First-principles data

Formula, Functional, Remark, Result
a single Cu adatom on Cu(111) with Pt in a quarter of its top layer, transition-state theory on r2SCAN+rVV10, "not checked against measurements; the added element's arrangement is assumed; only a scale, as the barrier is under 3 kT", hopping rate per path in the easiest direction at 250 °C 2.2e+11 s⁻¹; hopping rate per path in the easiest direction at 400 °C 3.7e+11 s⁻¹
single Cu atom adsorbed on a pseudomorphic Ir bilayer on Ru(0001), transition-state theory on PBEsol with r2SCAN+rVV10's prefactor, not checked against measurements; the added element's arrangement is assumed, hopping rate per path in the easiest direction at 25 °C 5e+09 s⁻¹; hopping rate per path in the easiest direction at 100 °C 1.7e+10 s⁻¹; hopping rate per path in the easiest direction at 250 °C 6.9e+10 s⁻¹